Computed values

wurtzite GaN (#186), V(N)-P(N) complex, charge 0, spin 1/2, about Cs symmetry, nucleus: Ga with 4 N at 1.94 to 1.95 Å, 3.2 Å from the atom with the most spin, mean of 2 alike
functional: hybrid DFT (HSE06)
remark: the isotropic part lacks core polarization
isotropic ⁶⁹Ga hyperfine coupling a: 43.4 MHz
axial ⁶⁹Ga hyperfine coupling b (A∥ = a + 2b): 2.17 MHz